At the DFT (r2SCAN) level, orthorhombic Al2In2N3P (Pmm2, #25) shows a density ρ of 4.969 g/cm3, an average distance from each atom to its closest neighbor of 2.060 Å, a lattice parameter a of 3.512 Å, a unit-cell parameter b of 6.903 Å, a c of 4.915 Å and a mean distance between the indium site and the 3 closest atoms of 2.185 Å.
According to N12, ZrHfZn (I4mm) (on the lattice of ZrTiZn) has a lowest zone-center optical phonon frequency (negative if imaginary) of 149.3 cm^-1.
According to r2SCAN+SOC, tetragonal Cs2SeF2Cl4 (I4/mmm, #139) (+1.5% uniaxial deformation along [110]) has a theoretical band gap of 2.78 eV.
At the PET-OMAD-S (machine-learned potential) level, Cd3Hg3Se2Te4 (Cm) shows a volume per atom of 32.3 Å3/atom.